r2SCAN meta-GGA gives Au5Pd3Sn8 (P-3m1) (-0.75% biaxial strain in the (0001) plane) a unit-cell edge length a of 4.187 Å, a cell length c of 22.75 Å, a ρ of 10.84 g cm⁻³, a ⟨d_NN⟩ of 2.782 Å, a smallest first-neighbour distance of gold of 2.809 Å and a distance from gold to the furthest atom in its first coordination sphere of 2.927 Å.
DFT (PBEsol) predicts that Ge1 Si9 (Cm) (under 3 GPa pressure) has a unit-cell edge length a of 12.68 Å, a cell length b of 3.829 Å, a cell length c of 9.360 Å, a ρ of 2.734 g cm⁻³, a ⟨d_NN⟩ of 2.334 Å and a smallest first-neighbour distance of silicon of 2.327 Å.
DFT (PBEsol) gives cesium gold bismuth bromide (Cs₂AuBiBr₆) (P4/mmm) a unit-cell edge length a of 5.587 Å, a cell length c of 11.47 Å, a ρ of 5.341 g cm⁻³ and a ⟨d_NN⟩ of 2.984 Å.
DFT (PBEsol) predicts that Ge5 Si1 (I-4m2) has a unit-cell edge length a of 3.996 Å, a cell length c of 16.86 Å, a ρ of 4.825 g cm⁻³, a ⟨d_NN⟩ of 2.436 Å, a smallest first-neighbour distance of germanium of 2.419 Å and a distance from germanium to the furthest atom in its first coordination sphere of 2.457 Å.
In the lab, K2MnF4 (I4/mmm) shows a = 4.171, c = 13.259 Å (tetragonal) and a density of 3 g/cm³ (K2NiF4 type, pycnometry). DFT (PBEsol) predicts that K2MnF4 (I4/mmm) has a unit-cell edge length a of 4.156 Å, a cell length c of 13.13 Å, a ρ of 3.063 g cm⁻³ and a ⟨d_NN⟩ of 2.221 Å.
DFT (PBE) predicts that lanthanum lutetium aluminum oxide (LaLuAl₂O₆) (I-42m) (+0.75% (001) biaxial strain) has a unit-cell edge length a of 5.333 Å, a cell length c of 7.521 Å, a ρ of 7.202 g cm⁻³, a ⟨d_NN⟩ of 2.003 Å, a smallest first-neighbour distance of aluminum of 1.880 Å and a distance from aluminum to the furthest atom in its first coordination sphere of 1.937 Å.
In the lab, unstrained Sn (grey tin, Fd-3m) shows a density of 5.75 g/cm³ (293 K). In the lab, unstrained Sn (α (gray tin), diamond, Fd-3m) shows a = 6.5 Å (286 K). DFT-LDA gives alpha-Sn (Fd-3m) (-0.5% biaxial strain in the (111) plane) a unit-cell edge length a of 6.463 Å, a ρ of 5.841 g cm⁻³, a ⟨d_NN⟩ of 2.797 Å, a smallest first-neighbour distance of tin of 2.797 Å, a distance from tin to the furthest atom in its first coordination sphere of 2.803 Å and a strain along the (111) plane normal of 0.386 %.
r2SCAN meta-GGA predicts that CoCuSn2 (P-3m1) (-1.5% biaxial strain in the (11-20) plane) has a unit-cell edge length a of 3.969 Å, a cell length c of 5.010 Å, a ρ of 8.609 g cm⁻³, a ⟨d_NN⟩ of 2.538 Å, a smallest first-neighbour distance of cobalt of 2.505 Å and a distance from cobalt to the furthest atom in its first coordination sphere of 2.580 Å.